Calculated properties

At the r2SCAN level, La2Ni2In (P4/mbm) shows an electric field gradient Vzz at La of -3.40 ×10²¹ V/m², a quadrupole asymmetry parameter for lanthanum of 0.75, a La NQCC (absolute value) of 16.9 MHz, a highest-frequency La NQR line of 3.41 MHz, an electric field gradient Vzz at Ni of 6.07 ×10²¹ V/m² and a quadrupole asymmetry parameter for nickel of 0.05.
According to r2SCAN, Sr2PO3N (Pnma) has an electric field gradient Vzz at P of -5.25 ×10²¹ V/m², a quadrupole asymmetry parameter for phosphorus of 0.13, an electric field gradient Vzz at N of 2.60 ×10²¹ V/m², a quadrupole asymmetry parameter for nitrogen of 0.25, a N NQCC (absolute value) of 1.29 MHz and a highest-frequency N NQR line of 1.05 MHz.